DFT results

- I2 stacking fault on (0001) in a random wurtzite Ga0.75Al0.25N alloy, without segregation: r2SCAN expansion normal to the fault 0.017 Å
- bare Ru(0001), reaction BuSH → C4H9S* + H* (by C-H scission; BuSH = butanethiol), 1.01 nm² cell: RPBE//r2SCAN+rVV10 (remark: not checked against measurements) reaction energy (from the separated reactants to the adsorbed products, with the surface annealed) -0.45 eV